Simulation summary

* monoclinic HfO2 in P21/c, N on O's site next to Sn on Hf's site, charge 0, spin 1/2, on the O site with 3 Hf at a mean 2.08 Å, about C1 symmetry, nucleus: Hf with 6 O at 2.03 to 2.23 Å and 1 N at 2.16 Å, 2.16 Å from the atom with the most spin: DD-PBE0 on HSE06 geometries (remark: this charge is never the stable one) spin density integrated over the atom's Voronoi cell -0.002 electrons